Computed values

ωB97X-D3(BJ) gives gaseous PCl2(NHMe)⁺ (doublet, cation of: dichloro(methylamino)phosphine) a P-Cl distance (center to ligand) of 1.966 Å, a P-N distance of 1.624 Å, a Cl-P-Cl angle of 111 degrees, a smallest Cl-P-N angle of 107 degrees and a largest Cl-P-N angle of 109 degrees. ωB97X-D3(BJ) predicts that gaseous PCl2(NCO) (name: dichloro(isocyanato)phosphine) has a P-Cl distance (center to ligand) of 2.041 Å, a P-N distance of 1.687 Å, a Cl-P-Cl angle of 100 degrees and a Cl-P-N angle of 99 degrees. ωB97X-D3(BJ) predicts that gaseous PClBr2⁻ (doublet, anion of: dibromochlorophosphine) has a P-Cl distance of 2.061 Å, a P-Br distance (center to ligand) of 2.514 Å, a Br-P-Br angle of 165 degrees and a Br-P-Cl angle of 93 degrees. ωB97X-D3(BJ) gives gaseous PCl2(OSiMe3) (name: dichloro(trimethylsiloxy)phosphine) a P-Cl distance (center to ligand) of 2.074 Å, a P-O distance of 1.574 Å, a Cl-P-Cl angle of 98 degrees and a Cl-P-O angle of 102 degrees.